Simulation summary

Within PET-OMat-S (machine-learned potential), ordered AlP0.25As0.5Sb0.25 (space group I-42m, tetragonal) (uniaxially strained by +1% along [100]) is found to have a softest optical mode frequency at q = 0 (negative if unstable) of 86.33 cm⁻¹, a lattice thermal conductivity at 300 K, averaged over x, y and z of 30.64 W/(m K), a κ_L (⊥ c, 300 K) of 31.75 W/(m K), a c-axis component of the lattice thermal conductivity tensor at 300 K of 28.41 W/(m K) and an isotropic average of the lattice thermal conductivity tensor at 300 K in the absence of isotopic disorder of 31.02 W/(m K).

Pd2MgCu3 (space group P4/mmm, tetragonal) (in the Pd2AgCu3 lattice) was studied in PET-OMAD-S (machine-learned potential), where its softest optical mode frequency at q = 0 (negative if unstable) equals 103.7 cm⁻¹.

Within PET-MAD-S 1.6 (machine-learned potential), TiRh5 (space group Cmmm, orthorhombic) is found to have a softest optical mode frequency at q = 0 (negative if unstable) of 130.8 cm⁻¹.

AgCuGa2O4 (space group P-6m2) (-1.2% biaxial strain in the (0001) plane) was studied in HSE06, where its softest optical mode frequency at q = 0 (negative if unstable) equals 42.95 cm⁻¹.

ScTiP2 (space group R-3m, rhombohedral) (at a pressure of 10 GPa) was studied in r2SCAN, where its softest optical mode frequency at q = 0 (negative if unstable) equals 228.6 cm⁻¹.

Sr3PbSe4 (space group P4/mmm) was studied in PBEsol, where its softest optical mode frequency at q = 0 (negative if unstable) equals 35.15 cm⁻¹.

Within r2SCAN, Au3In (space group Pmmn) (-2% uniaxial strain along [001]) is found to have a softest optical mode frequency at q = 0 (negative if unstable) of 45.06 cm⁻¹.

Ba4SiGeS4Se4 (space group Pm) (+0.75% uniaxial strain along [010]) was studied in PBEsol, where its softest optical mode frequency at q = 0 (negative if unstable) equals 47.68 cm⁻¹, its ⟨ε_∞⟩ equals 5.622 and its long-wavelength index of refraction (isotropic average) equals 2.371.